DFT results

KNaTc$_2$Cl$_{12}$ (R$\bar{3}$m) / SOGGA (remark: doubtful: it includes the strain energy of another functional's geometry) / mixing enthalpy with respect to R$\bar{3}$m KTcCl$_6$ and R$\bar{3}$m NaTcCl$_6$: -8.080 meV/atom